Task: estimate the PW91 result for the neutral H$_{i}$ defect in Au (gold) (27-atom simulation cell) (remark: doubtful).
Answer: electronic density of states near the Fermi level (within about 0.4 eV) 0.279 states/eV per atom

Q: What does r2SCAN+D3(BJ) give for the neutral H$_{i}$ defect in cubic lanthanum dihydride (48-atom simulation cell)?
A: The electronic density of states near the Fermi level (within about 0.4 eV) is 0.280 states/eV per atom.